Calculated properties

r²SCAN gives Ti2Ge2SbTe [Pmma] a net magnetization of 0.00 μB per atom.
r²SCAN predicts that KTaOCl4 [C2/m] has a net magnetization of 0.00 μB per atom.
r²SCAN predicts that Zr5PdBi3 [P63/mcm] has a net magnetization of 0.00 μB per atom.
r²SCAN+rVV10 gives CdI2-type germanium diiodide a net magnetization of 0.00 μB per atom.
r²SCAN gives Li2CdSiO4 [Pmn21] a net magnetization of 0.00 μB per atom.
GGA-PBE predicts that ScMgCu4 [F-43m] has a net magnetization of 0.00 μB per atom.
r²SCAN predicts that NaCa2ReO6 [R-3] has a net magnetization of 0.00 μB per atom.
r²SCAN+rVV10 predicts that KPd3Bi2Te2 [P-3m1] has a net magnetization of 0.00 μB per atom.
r²SCAN gives YbAl2ThO6 [Pmn21] a net magnetization of 0.00 μB per atom.
r²SCAN+rVV10 predicts that potassium trifluorostannate(II) [R3c] has a net magnetization of 0.00 μB per atom.
r²SCAN+U predicts that alpha-Sr2VO4 [I4/mmm] has a net magnetization of 0.00 μB per atom.
r²SCAN+rVV10 gives BaSbTe3F [P4/nmm] a net magnetization of 0.00 μB per atom.
r²SCAN gives thallium(I) fluoride [Pmmn] a net magnetization of 0.00 μB per atom.
r²SCAN+rVV10 gives Na5LiBi2 [Pmm2] a net magnetization of 0.00 μB per atom.
r²SCAN gives Dion–Jacobson layered perovskite CsSr2Nb3O10 a net magnetization of 0.00 μB per atom.
r²SCAN predicts that scandium tantalate [Pnc2] has a net magnetization of 0.00 μB per atom.
r²SCAN gives ZrRhCu2 [I4/mmm] a net magnetization of 0.00 μB per atom.
r²SCAN+rVV10 gives yttrium sesquibromide [C2/m] a net magnetization of 0.00 μB per atom.
r²SCAN predicts that chromatite (calcium chromate) has a net magnetization of 0.00 μB per atom.
r²SCAN+rVV10 predicts that Bi(BF4)F2 [P1] has a net magnetization of 0.00 μB per atom.
GGA-PBEsol gives BaSr3Pt2 [R3m] a net magnetization of 0.00 μB per atom.
GGA-PBE gives SrAl2P2 [R-3m] a net magnetization of 0.00 μB per atom.
r²SCAN predicts that C15 Laves phase BaPd2 [Fd-3m] has a net magnetization of 0.00 μB per atom.
r²SCAN gives Sr3Lu(PO4)3 [R3c] a net magnetization of 0.00 μB per atom.